Q: What does DFT-PBEsol give for a sheet of C (-1% uniaxial strain in its plane, at right angles to a shortest lattice vector) (remark: doubtful: the k-mesh, or the interpolation on it, may be too coarse; without LO-TO splitting)?
A: The maximum zone-center phonon frequency (no LO-TO splitting) is 1610 cm-1.

Q: What does DFT-PBEsol give for SrPdO2 [P4/mmm, No. 123] ((100)-plane biaxial strain: -1%)?
A: The N(E) within ~0.2 eV of E_F is 0.506 states/eV per atom, the mean magnitude of the group velocity on the Fermi surface is 2.606 10⁵ m/s, the strain energy E_s is 1.830 meV/atom and the mean in-plane stress σ_∥ (positive = tensile) is -2.203 GPa.

Task: estimate the DFT (LDA) result for AlB2N3 [R32, No. 155].
Answer: computed VBM–CBM gap 0.52 eV

Q: What does DFT-PBEsol give for MoCo2 [Fd-3m, No. 227]?
A: The elastic stiffness coefficient c44 is 148.4 GPa and the largest atomic spin magnetic moment is 0.529 μB.